First-principles data

HSE06 hybrid DFT run on BN (F-43m), C_B–O_N, charge +1, spin 1/2, about C3v symmetry, nucleus: B with 4 N at 1.54 to 1.58 Å, 2.33 Å from the atom with the most spin, mean of 3 alike (remark: in a test radical the isotropic part was over 25% off the all-electron value) finished: isotropic ¹¹B hyperfine coupling a = 25.0 MHz, axial ¹¹B hyperfine coupling b (A∥ = a + 2b) = 2.47 MHz